| Compound | System | Theory | Remark | d(Ti–O) of the new bond in the product [Å] |
|---|---|---|---|---|
| 4H-SiC(0001), with one OH on each top Si atom | reaction O-H* + TiCl4 → O-TiCl3* + HCl (first ligand exchange), 0.98 nm² cell | r2SCAN+rVV10 | on the hexagonally stacked one of this polytype's two terraces | 1.84 |